## NdAlGe$_2$O$_7$ (space group P2$_1$/c)
r2SCAN results
nearest neighbours (Ge–O): 1.71 Å
nearest neighbours (Al–O): 1.78 Å
nearest neighbours (Nd–O): 2.36 Å

## ZrAsSe (space group P4/nmm)
r2SCAN results
nearest neighbours (As–As): 2.72 Å
nearest neighbours (Zr–As): 2.82 Å
nearest neighbours (Zr–Se): 2.88 Å